Computed values

compound  symmetry  case  method  remark  result
BaSrHf2O6  P4/mmm, #123  -  PBEsol+U  -  theoretical minimum direct band gap 3.609 eV
Ti4P5  I4/m, #87  -  PET-OMAD-S (machine-learned potential)  without LO-TO splitting  top zone-centre optical mode 386 1/cm
Ga2B3N5  Cm  +1.5% biaxial strain in the (010) plane  HSE06  -  theoretical minimum direct band gap 4.951 eV; elastic strain energy 7.439 meV/atom; average of the two in-plane principal stresses (tension taken as positive) 10.53 GPa
CsLaCdSe3  Cmcm  on the lattice of CsLaCdTe3  CAM-B3LYP  -  theoretical bandgap 5.54 eV
TiAlB4  P6/mmm, #191  (11-20) plane strained biaxially by -1.5%  CHGNet 0.3.0 (machine-learned potential)  -  elastic strain energy 2.769 meV/atom; average of the two in-plane principal stresses (tension taken as positive) -3.402 GPa
YGaBr6  Fm-3m, #225  -  LAK  -  theoretical bandgap 1.57 eV
In5N3As2  R3m, #160  -  vdW-DF  doubtful  electronic density of states near the Fermi level (within about 0.2 eV) 0.091 states/eV per atom
Ta2V3W  R-3m, #166  -  HSE06  -  theoretical bandgap 0.00 eV